{"compound": "Ti4IrAg", "space_group": "P4/mmm", "system": "at 4 GPa", "method": "r2SCAN", "volume [Å³/atom]": 15.9}
{"compound": "Li6Cl2IBr3", "space_group": "P1", "method": "PBEsol", "volume [Å³/atom]": 24.0}
{"compound": "LiZrRuBi", "space_group": "F-43m", "method": "PET-OMAD-S (machine-learned potential)", "remark": "without LO-TO splitting", "highest zone-center phonon frequency [cm-1]": 354}
{"compound": "magnesium tin oxide MgSnO3", "space_group": "R-3c", "method": "PBEsol", "remark": "without LO-TO splitting", "highest zone-center phonon frequency [cm-1]": 691}
{"compound": "BaSrLa4Zn2O10", "space_group": "I422", "method": "PBEsol", "volume [Å³/atom]": 14.7}
{"compound": "barium gallium silicide Ba2Ga3Si", "space_group": "P-6m2", "method": "AM05", "volume [Å³/atom]": 27.2}
{"compound": "bismuth sulfide Bi2S3", "space_group": "P-42_1c", "method": "r2SCAN", "density [g/cm³]": 5.658, "mean distance to the nearest neighbour [Å]": 2.635, "lattice constant a [Å]": 9.362, "lattice constant c [Å]": 6.886, "mean distance from the S site to its first shell of neighbours [Å]": 2.726, "measured": "Bi2S3 (bismuthinite, Pnma): density = 6.78 g/cm³ (natural mineral)"}
{"compound": "magnesium iridium palladium germanide Mg4IrPdGe2", "space_group": "P-6m2", "method": "PBEsol", "calculated band gap [eV]": 0.00}
{"compound": "SrCaSb2O4Cl2", "space_group": "Amm2", "method": "LDA", "volume [Å³/atom]": 17.1}
{"compound": "HfSeTe", "space_group": "P-3m1", "method": "HSE06", "calculated band gap [eV]": 0.00}
{"compound": "barium nickel tin oxide BaNi2Sn2O7", "space_group": "I4/mmm", "method": "HISS", "remark": "not the ground state", "net magnetic moment [μB/atom]": 0.33}
{"compound": "strontium titanium fluoride SrTiF5", "space_group": "C2/c", "method": "PBEsol", "volume [Å³/atom]": 16.3}
{"compound": "Pb3Zn2Se2Te3", "space_group": "Cm", "method": "MACE-MPA-0 (machine-learned potential)", "elastic Debye temperature [K]": 110.4}
{"compound": "Na3MoO3F3", "space_group": "R3", "system": "-4.5% (0001) biaxial strain, out-of-plane dimension fixed", "method": "PBEsol", "energy relative to the unstrained cell [meV/atom]": 23.48, "mean in-plane stress, positive in tension [GPa]": -7.049}
{"compound": "thallium lead iodide TlPbI3", "space_group": "R-3", "method": "PET-OMat-S (machine-learned potential)", "bulk modulus [GPa]": 13}
{"compound": "Ga2Al4N3As3", "space_group": "Cm", "method": "PBEsol", "density of states within about 0.4 eV of the Fermi level [states/eV per atom]": 0.082, "shear modulus (Hill average) [GPa]": 46.79, "Young's modulus (Hill average) [GPa]": 121.4, "Poisson's ratio (Hill average)": 0.297, "longitudinal speed of sound in a polycrystal [km/s]": 6.042, "transverse speed of sound in a polycrystal [km/s]": 3.246}
{"compound": "Ag2Cu3", "space_group": "R-3m", "method": "HSE06", "calculated band gap [eV]": 0.00}
{"compound": "beta-Ga2O3", "space_group": "C2/m", "system": "+3% biaxial strain in the (010) plane", "method": "PBEsol+D3", "calculated smallest direct gap [eV]": 1.817, "measured": "unstrained Ga2O3 (β, C2/m): smallest direct gap = 4.9 eV (ARPES)"}
{"compound": "strontium gold lithium silicide SrAuLiSi2", "space_group": "I-4m2", "method": "HSE12s+SOC", "volume [Å³/atom]": 19.3}
{"compound": "Al4Se3SCl4", "space_group": "P1", "method": "HSE06+D3", "volume [Å³/atom]": 27.1}
{"compound": "Nb-W compound Nb3W2", "space_group": "R-3m", "method": "PBEsol", "remark": "without LO-TO splitting", "highest zone-center phonon frequency [cm-1]": 241}
{"compound": "rubidium thallium indium chloride RbTlIn2Cl4", "space_group": "P2/m", "method": "SCAN", "remark": "doubtful", "mean electron effective mass [m_e]": 0.42}
{"compound": "hafnium selenide HfSe", "space_group": "I4_1md", "system": "at the lattice parameters of HfS", "method": "LDA", "remark": "without LO-TO splitting", "highest zone-center phonon frequency [cm-1]": 294}
{"compound": "NiAu3", "space_group": "C2/m", "method": "HSE06", "volume [Å³/atom]": 15.9}